Calculated properties

formula; space group; system; theory; remark; isotropic hyperfine parameter a for ¹⁷O [MHz]; electron–nuclear dipolar coupling constant T for ¹⁷O (A∥ = A_iso + 2T) [MHz]; ¹⁷O quadrupolar coupling constant CQ [MHz]; N↑ − N↓ in the atom's Voronoi cell [electrons]
hafnium oxide; Pca2_1, orthorhombic; Mg_Hf-Ta_Hf pair, charge -2, spin 1/2, about C1 symmetry, nucleus: O with 2 Hf at 2.04 to 2.11 Å and 1 Ta at 2.13 Å, 2.13 Å from the atom with the most spin; PBEsol on HSE06 geometries; the electron may be partly the host's own; -3.06; -3.31; 2.06; 0.043
sapphire (alumina); -; Ca_Al-Y_Al pair, charge 0, spin 1/2, about C1 symmetry, nucleus: O with 4 Al at 1.85 to 1.99 Å, 2.54 Å from the atom with the most spin; PBEsol on HSE06 geometries; -; -4.80; -11.6; 1.50; 0.070